Formula	Symmetry	Theory	Mean electron effective mass [m_e]
Cs4PdAs2S8	P-1	r2SCAN+rVV10	4.50
GaF3	Pm-3m	DFT-r2SCAN	0.42
Cs3Ag2O4	Cmcm	DFT-r2SCAN	23.00
C10H15NO3	P21, monoclinic	r2SCAN+rVV10	6.00
SnGe2Se3	P21/m, monoclinic	r2SCAN+rVV10	0.15
KLa(NH2)4	C2/c, monoclinic	DFT-r2SCAN	0.52
K3Li(SeO3)2	P-3m1	DFT-r2SCAN	1.40
CuGa3As2Se2	P-4m2, tetragonal	DFT-r2SCAN	0.06
LiMn3F7	Cmcm	r2SCAN+U	0.57
C33H34BLiN2O6	P1, triclinic	r2SCAN+rVV10	29.00
MnH2Br4	P-1, triclinic	r2SCAN+U+rVV10	2.10
3R-AgRhO2	-	DFT-r2SCAN	0.49